Calculated properties

compound	symmetry	system	functional	remark	isotropic component of the ¹⁷⁷Hf hyperfine tensor [MHz]	axial part (A∥ − A_iso)/2 of the ¹⁷⁷Hf hyperfine tensor [MHz]
polar orthorhombic HfO2	Pca21	Ti–vacancy complex (Ti(Hf)–V(O)), charge +1, spin 1/2, on the O site with 4 Hf at a mean 2.18 Å, about C1 symmetry, nucleus: Hf with 7 O at 2.03 to 2.26 Å, 3.36 Å from the atom with the most spin	PBEsol on HSE06 geometries	hardly checked against measurements for such a metal; the electron may be partly the host's own; the isotropic part lacks core polarization	14.1	-0.36